Simulation summary

compound & symmetry & case & theory & result \\
\hline
YSc4N5 & I4/m, tetragonal & +2% (110) biaxial strain, out-of-plane dimension fixed & DFT (r2SCAN) & ΔE vs. the undeformed cell 14.21 meV/atom; average of the two in-plane principal stresses (tension taken as positive) 8.964 GPa \\
HfZrTi2O8 & C222, orthorhombic & -1% (100) biaxial strain & vdW-DF & ΔE vs. the undeformed cell 1.569 meV/atom; average of the two in-plane principal stresses (tension taken as positive) -1.839 GPa \\
Au2CuSn3 & P-3m1, trigonal & under uniaxial strain of +2% in the [1-100] direction, other dimensions fixed & PET-OMat-S (machine-learned potential) & ΔE vs. the undeformed cell 2.756 meV/atom; longitudinal stress in uniaxial tension (+) or compression (−) 1.908 GPa \\
NbWMo2 & Pm & +2% biaxial strain in the (001) plane, other dimensions held & PET-OMAD-S (machine-learned potential) & ΔE vs. the undeformed cell 20.35 meV/atom; average of the two in-plane principal stresses (tension taken as positive) 9.832 GPa \\
BaSrZr2O6 & P4/mmm, tetragonal & +1.5% (001) biaxial strain & PET-OMAD-S+D3(BJ) (machine-learned potential) & ΔE vs. the undeformed cell 7.078 meV/atom; average of the two in-plane principal stresses (tension taken as positive) 5.202 GPa \\
Hg3In2S6 & P3m1, trigonal & under uniaxial strain of +3% in the [11-20] direction & rev-vdW-DF2 & ΔE vs. the undeformed cell 1.846 meV/atom; longitudinal stress in uniaxial tension (+) or compression (−) 0.807 GPa \\
alpha-Si3N4 & P31c, trigonal & -1% (0001) biaxial strain & PET-OMat-S (machine-learned potential) & ΔE vs. the undeformed cell 3.165 meV/atom; average of the two in-plane principal stresses (tension taken as positive) -4.765 GPa \\
InGa4P5 & Imm2, orthorhombic & under uniaxial strain of +1.5% in the [100] direction & GFN1-xTB (tight binding) & ΔE vs. the undeformed cell 1.521 meV/atom; longitudinal stress in uniaxial tension (+) or compression (−) 1.419 GPa \\